[GGA-PBE] zinc-blende BiGa, (1 1 0) face, 11.4 Å film: average nearest-neighbor distance = 2.779 angstrom, z_max − z_min of the slab's atomic positions = 9.656 angstrom, minimum nearest-neighbour distance = 2.760 angstrom
[GGA-PBEsol] δ-TiN, (1 1 0) face, 17.8 Å film: average nearest-neighbor distance = 2.061 angstrom, z_max − z_min of the slab's atomic positions = 16.29 angstrom, minimum nearest-neighbour distance = 1.969 angstrom
[GGA-PBEsol] Co2Cu in P-3m1, (10-10) surface, 4.3 Å film: average nearest-neighbor distance = 2.332 angstrom, z_max − z_min of the slab's atomic positions = 3.085 angstrom, minimum nearest-neighbour distance = 2.264 angstrom
[GGA-PBEsol] GaCoNa2O4 in C2/m, (0 1 0) face, 7.3 Å film: average nearest-neighbor distance = 1.991 angstrom, z_max − z_min of the slab's atomic positions = 6.439 angstrom, minimum nearest-neighbour distance = 1.818 angstrom
[GGA-PBE] Cs2O in R-3m, (11-20) face, 4.3 Å film: average nearest-neighbor distance = 2.657 angstrom, z_max − z_min of the slab's atomic positions = 2.705 angstrom, minimum nearest-neighbour distance = 2.657 angstrom
[GGA-PBEsol] corundum-type In2O3 in R-3c, (0001) surface, 9.7 Å film: average nearest-neighbor distance = 2.083 angstrom, z_max − z_min of the slab's atomic positions = 7.372 angstrom, minimum nearest-neighbour distance = 1.994 angstrom
[GGA-PBE] GaInSb2 in P3m1, (11-20) surface, 6.8 Å film: average nearest-neighbor distance = 2.729 angstrom, z_max − z_min of the slab's atomic positions = 5.185 angstrom, minimum nearest-neighbour distance = 2.660 angstrom
[r²SCAN] B20 PtAl in P213, (001) surface, 12.2 Å film: average nearest-neighbor distance = 2.547 angstrom, z_max − z_min of the slab's atomic positions = 10.43 angstrom, minimum nearest-neighbour distance = 2.499 angstrom
[GGA-PBEsol] Ga3InAs3Sb in Cm, (0 1 0) face, 8.3 Å film: average nearest-neighbor distance = 2.492 angstrom, z_max − z_min of the slab's atomic positions = 7.250 angstrom, minimum nearest-neighbour distance = 2.426 angstrom
[PBE+D3(BJ)] GaInSe2 in R3m, sheet, 3 layers: average nearest-neighbor distance = 2.572 angstrom, out-of-plane distance between the outermost atoms = 21.43 angstrom, average spacing between neighboring layers = 8.154 angstrom
[GGA-PBEsol] InNa3 in I4/mmm, (1 0 0) face, 7.3 Å film: average nearest-neighbor distance = 3.259 angstrom, z_max − z_min of the slab's atomic positions = 5.536 angstrom, minimum nearest-neighbour distance = 3.177 angstrom
[GGA-PBEsol] ZrTaN, (100) film, about 8 Å thick, with Nb for the outermost Zr: average nearest-neighbor distance = 2.114 angstrom, out-of-plane distance between the outermost atoms = 6.128 angstrom, nearest-neighbour separation between a substitutional atom and the host film = 2.008 angstrom
[GGA-PBEsol] cubic Na3SbSe4 in I-43m, (0 0 1) face, 14.8 Å film: average nearest-neighbor distance = 2.692 angstrom, z_max − z_min of the slab's atomic positions = 14.03 angstrom, minimum nearest-neighbour distance = 2.483 angstrom
[GGA-PBE] V3Ta2Si in P63/mmc, (10-10) face, 4.3 Å film: average nearest-neighbor distance = 2.491 angstrom, z_max − z_min of the slab's atomic positions = 2.904 angstrom, minimum nearest-neighbour distance = 2.206 angstrom
[r²SCAN] Zr2TaC2N in I4/mmm, (001) surface, 6.8 Å film: average nearest-neighbor distance = 2.198 angstrom, z_max − z_min of the slab's atomic positions = 4.472 angstrom, minimum nearest-neighbour distance = 2.160 angstrom
[rev-vdW-DF2] VOCl in Pmmn, sheet, 1 layer: average nearest-neighbor distance = 2.083 angstrom, out-of-plane distance between the outermost atoms = 5.169 angstrom, cell parameter a = 3.321 angstrom, b lattice parameter = 3.746 angstrom